Simulation summary

We ran r2SCAN+rVV10 on the Cd1 Li2 S4 Sn1(1 2 0) surface [Pmn2_1, #31] and found that its surface energy is 0.42 J/m2.
We ran DFT (r2SCAN) on the B1 Pt3 Sm1(1 1 0) surface [P4mm, #99] and found that its surface energy is 1.59 J/m2.
We ran DFT (r2SCAN) on the Na2 Se4 Sn1 Zn1(1 0 1) surface [I-4, #82] and found that its surface energy is 0.34 J/m2.
We ran r2SCAN+rVV10 on the O1 Y3 Zr1(1 0 0) surface [Pm-3m, #221] and found that its surface energy is 1.26 J/m2.
We ran r2SCAN+rVV10 on the (105) surface of AgCdInSe3 [I-42d] and found that its surface energy is 0.50 J/m2.
When the Ag3 Ba1 Cd2(11-21) surface [P6/mmm, #191] is calculated with DFT (r2SCAN), the surface energy is 0.66 J/m2.
We ran DFT (r2SCAN) on the Ag1 Bi1 Cl4(1 0 -1) surface [P2/c, #13] and found that its surface energy is 0.20 J/m2.
When the (332) surface of Zr4CoCu [I422] is calculated with DFT (r2SCAN), the surface energy is 1.80 J/m2.
We ran r2SCAN+rVV10 on the (111) surface of Bi [C2/m] and found that its surface energy is 0.42 J/m2. In the lab, Bi (phase not stated) shows a mean surface energy of 0.521 J/m² (512 K, in vacuum or argon).
When the Ho2 Tl3(3 1 0) surface [P4/m, #83] is calculated with DFT (r2SCAN), the surface energy is 0.82 J/m2.
We ran r2SCAN+rVV10 on the (10-10) surface of BaMo3Te3 [P63/m] and found that its surface energy is 0.48 J/m2.
We ran DFT-PBEsol on the As8 Mg1 O32 Sr3 Zr4(0 1 0) surface [Cm, #8] (remark: perhaps lowered by a distortion) and found that its surface energy is 0.88 J/m2.
When the (20-1) surface of Sr4Ti5Si4O22 [C2/m] is calculated with DFT (r2SCAN), the surface energy is 1.23 J/m2.
When the Ag8 Au1 Cd3 Ge4 Se4 Te12(3 1 -1) surface [Cm, #8] is calculated with r2SCAN+rVV10, the surface energy is 0.44 J/m2.
We ran DFT (r2SCAN) on the Al2 Bi1 Se4(1 1 0) surface [P4/nnc, #126] and found that its surface energy is 0.30 J/m2.
When the (01-12) surface of ZnHfO3 [R3c] is calculated with DFT (r2SCAN) (remark: may be polar), the surface energy is 1.58 J/m2.
We ran DFT (r2SCAN) on the double perovskite lanthanum zinc titanate(0 1 0) surface and found that its surface energy is 1.15 J/m2.
We ran DFT (LDA) on the (001) surface of ZrMoSi [Pnma] and found that its surface energy is 2.70 J/m2.
When the Mn1 O3 Zr1(0001) surface [R-3, #148] is calculated with DFT (r2SCAN), the surface energy is 0.74 J/m2.
We ran DFT (r2SCAN) on the Hg1 Pd1(1 0 0) surface [P2_13, #198] and found that its surface energy is 0.81 J/m2.
We ran DFT (r2SCAN) on a (1 1 0) slab of samarium gallium garnet (SmGG) and found that its surface energy is 1.88 J/m2.
We ran DFT (r2SCAN) on the (10-10) surface of Ti5Si3C [P63/mcm] and found that its surface energy is 2.14 J/m2.
When the Ag3 Hg2 In3 Te8(1 1 0) surface [P-4, #81] is calculated with DFT (r2SCAN), the surface energy is 0.25 J/m2.
We ran DFT (r2SCAN) on the Au1 Cu18 P18 Sr17(3 1 1) surface [C2, #5] and found that its surface energy is 0.94 J/m2.